DFT results

Y₃Co (Pnma, no. 62), (001) face, 15.4 Å thick film | hybrid DFT (HSE06) (remark: doubtful: it includes the strain energy of another functional's geometry) | specific surface energy 1.16 J/m2
Ni₉PbGe₂ (P-3m1, no. 164) | r2SCAN+rVV10 (remark: doubtful: the average over energy may be far from the value at the Fermi level itself, and can even change the other way) | DOS near E_F (about ±0.4 eV) 0.721 states/eV per atom